When Au3Cu3P2S8 (P1) (on the lattice of Ag3Cu3P2S8) is calculated with PBEsol+D3, the computed band gap is 1.31 eV.
When BaSbO3 (Pm-3m) (at 2 GPa) is calculated with r2SCAN meta-GGA, the incompressibility is 153 GPa.
We ran optPBE-vdW on MnAu2 (C2/m) (on the lattice of MnPd2) and found that its magnetization M is 0.00 μB per atom. Measurements on unstrained MnAu2 (tetragonal, I4/mmm) find a saturation moment per atom of 1.16 μB (in a saturating field, field-induced ferromagnetic state, extrapolated to infinite field and 0 K, magnetization).
We ran r2SCAN meta-GGA on VPd3 (P63/mmc) (-0.75% biaxial strain in the (0001) plane) and found that its density of states N(E) averaged over approximately E_F ± 0.2 eV is 0.635 states/eV per atom, its spin polarization near the Fermi level is 65.32 %, its largest local magnetic moment (spin contribution) is 1.385 μ_B, its M_orb for the most magnetic atomic species is 0.003 μ_B, its energy relative to the unstrained structure is 1.504 meV atom⁻¹ and its average in-plane stress (σ_xx + σ_yy)/2 (tensile > 0) is -2.713 GPa.